DFT results

Compound; Symmetry; Theory; Remark; Heat of formation [eV atom⁻¹]
TiNbZn; Imm2; DFT-LDA; doubtful: it includes the strain energy of another functional's geometry; -0.05
rhombohedral MgLu2HfO6; R-3; GGA-PBEsol; -; -3.32
In2Ga2Te5S; Cm; r²SCAN+rVV10; -; -0.41
tetragonal SrZrPt2; P4/mmm; HSE; -; -1.01